DFT results

GGA-PBEsol predicts that tetragonal NiRu (P4/mmm) has a density of states within about 0.4 eV of the Fermi energy of 1.372 states/eV per atom, a direction-averaged ωp of 7.538 eV, a Drude plasma frequency for light polarized in the basal plane of 7.782 eV, a free-carrier plasma energy in the c direction of 7.024 eV, a product of resistivity and electron mean free path, averaged over directions of 4.380 10⁻¹⁶ Ω m² and a product of resistivity and electron mean free path in the ab plane of 4.280 10⁻¹⁶ Ω m².